Computed values

RPBE//r2SCAN+rVV10 gives the reaction SiH4(g) → SiH3* + H* (dissociative adsorption) at the two atoms of one dimer (bare Ge and bare Ge) on H/Ge(001)-(2×1), H-covered everywhere but the reaction site (A = 2.56 nm² per surface cell) (remark: r2SCAN+rVV10 missed its lab check on barriers) an energy barrier measured from the adsorbed state of 0.52 eV, an E_TS relative to separated reactants of 0.72 eV, a barrier for the reverse reaction of 1.70 eV and a max(E_j − E_i) over all states i and later states j of the reaction path of 0.72 eV.
a collision-limit estimate on ωB97M-V//PBE0-D3(BJ) gives the gas-phase reaction MgCp2(NHMe2) → MgCp2 + HNMe2 (remark: not checked against measurements; at the collision or kT/h limit) an upper-limit estimate of log10(k_∞ / s⁻¹) at T = 300 °C of 13.1.
ωB97X-D3(BJ) predicts that gaseous NFCl⁺ (singlet, cation of: chlorofluoronitrogen) has an E_ZPE of 0.170 eV.
HSE06 on r2SCAN geometries predicts that an O atom (bonded to 1 Ga and 3 Zn; 3.80 Å from the defect) at interstitial H (charge -1; as a hydroxyl; nearest metals Zn at 2.2 Å, Zn at 2.4 Å, In at 2.8 Å, Ga at 2.9 Å and Zn at 3.1 Å) in amorphous InGaZnO₄ (a-InGaZnO₄) (remark: such values missed their lab check; a learned potential made the glass; metals trap two of the electrons, and in HSE06 such forms are almost never as stable as charge +1; includes a lasting rearrangement of the glass) has a NQCC C_Q for ¹⁷O of -2.89 MHz.
B2GP-PLYP-D3(BJ)//ωB97X-D3(BJ) predicts that the gas-phase dissociative electron attachment e⁻ + MnMe(CO)3 → MnMe(CO)2⁻ + CO (remark: not checked against measurements; the double hybrid and the other functionals disagree; a ground state's spin is unsure) has a reaction threshold energy from thermochemistry at 0 K of 0.76 eV.
r2SCAN meta-GGA gives a defect pair of an indium substitutional on gallium and a hydrogen interstitial defect in gallium mononitride (GaN) (charge +1, Cs symmetry, local vibrational mode: the 3rd highest of 6, a bend or wag of H across its bond to N) a harmonic vibrational frequency of 892 cm⁻¹.
HSE06 on r2SCAN geometries gives an In atom (neighbours O at 2.04, 2.16, 2.24, 2.28 and 2.39 Å; nearest metal Zn at 3.24 Å; 3.01 Å from the defect) at interstitial H (charge +1; as a hydroxyl; nearest metals Ga at 2.6 Å, In at 2.6 Å, Ga at 2.7 Å, In at 2.8 Å and In at 3.0 Å) in amorphous In-Ga-Zn-O (In:Ga:Zn = 2:3:1) (remark: such values missed their lab check, which had only other elements; a learned potential made the glass) a ¹¹⁵In NMR quadrupolar coupling parameter C_Q of 281 MHz and a quadrupole asymmetry parameter η of 0.12.
DFT-LDA gives anatase-phase TiO₂ in which zirconium replaces 1 of the titanium atoms in 8 formula units ((001) film at +2% biaxial strain, space group P2, the ideal anatase cell's axes a ≤ b, single domain at 0 K and fixed strain) (remark: the same calculation in r2SCAN+rVV10 missed its lab check; the cell is polar, so this may be a frozen ferroelectric's response) an effective out-of-plane k value over ±1 MV/cm of 30.0, a P(1 MV/cm) − P(0) along the film normal of 2.57 μC/cm2 and a stored energy density U (E = 1 MV/cm, out of plane) of 1.29 J/cm³.